DFT results

DFT-PBE gives ordered SrZr0.5Ti0.5O3 [Fm-3m] (remark: doubtful: the cell and its end members may not have kept one structure) an energy of mixing from SrTiO3 and SrZrO3 in the Pm-3m structure of 1.102 meV/atom.